DFT results

| crystal | space group | case | method | frequency of the lowest Γ-point optical mode (negative values denote imaginary frequencies) [1/cm] |
|---|---|---|---|---|
| CdGa₄P₄Se | R3m, rhombohedral | ε = +1% along [0001], all other strain components zero | GGA-PBEsol | 36.45 |